{"formula": "LuLaH2O2S2", "sg": "Pm", "xc": "HSE", "calculated smallest direct gap [eV]": 4.011}
{"formula": "AlIn3Sc2N6", "sg": "P3m1", "xc": "HSE", "calculated smallest direct gap [eV]": 2.634}
{"formula": "PbZn3SSe3", "sg": "Pmm2", "xc": "PBEsol+D3(BJ)", "calculated smallest direct gap [eV]": 1.377}
{"formula": "Sr2ZrO2S2", "sg": "I4/mmm", "xc": "HSE", "calculated smallest direct gap [eV]": 3.543, "median energy of the optical transitions [eV]": 8.017}
{"formula": "BiBa5AsO2", "sg": "Cm", "xc": "GGA-PBEsol", "calculated smallest direct gap [eV]": 1.063}
{"formula": "UNa2F8", "sg": "I4/mmm", "case": "(001)-plane biaxial strain: +1.2%", "xc": "DD-r2SCANH", "calculated smallest direct gap [eV]": 8.346}
{"formula": "27H-SiC", "xc": "GGA-PBEsol", "calculated smallest direct gap [eV]": 2.963, "experiment": "SiC (3C, F-43m): smallest direct gap 6.0 eV (298 K)"}
{"formula": "NaCaLaBr6", "sg": "P3", "xc": "GGA-PBEsol", "calculated smallest direct gap [eV]": 3.370}
{"formula": "Hg3Pb2S4Se", "sg": "R3m", "xc": "HSE", "calculated smallest direct gap [eV]": 0.561}
{"formula": "La2TiN2Se2", "sg": "I4/mmm", "xc": "HSE", "calculated smallest direct gap [eV]": 1.010}
{"formula": "C16H16N2S4", "sg": "P-1", "case": "at p = 2 GPa", "xc": "HSE06+D3", "calculated smallest direct gap [eV]": 2.805}
{"formula": "AlGa2P3", "sg": "Cm", "case": "Cm chemical order, 39% hetero-pairs", "xc": "GGA-PBEsol", "calculated smallest direct gap [eV]": 1.496}